Computed values

compound  space group  system  functional  result
indium(III) selenide  Cc, no. 9  temperature: 600, bands: hse06, carriers: electrons, doping: 19  phonons at Γ and the response to a field (r2SCAN+rVV10)  εs (AMSET input) 22.9; effective polar phonon energy 16 meV
CPa₃  Immm, no. 71  (010) surface  r2SCAN+rVV10  E_surf 1.83 J/m²